- H2S adsorbed on chlorinated α-Al2O3(0001), with 5.1 terminal Cl and 5.1 bridging OH per nm², coverage 0.73 per nm², intact: ωB97M-V//r2SCAN+rVV10 (remark: not checked against measurements) adsorbate binding energy Eb (more negative = stronger binding) -0.39 eV
- H2O adsorbed on α-cristobalite SiO2(101) with 4.9 NH2 per nm², coverage 0.61 per nm², intact: r2SCAN+rVV10 (remark: not checked against measurements; the surface is metastable, as it has a lower form) adsorbate binding energy Eb (more negative = stronger binding) -0.57 eV
- benzotriazole adsorbed on Si(100)-(2×1), with one H on each dimer atom, coverage 0.85 per nm², intact: r2SCAN+rVV10 (remark: not checked against measurements) adsorbate binding energy Eb (more negative = stronger binding) -0.40 eV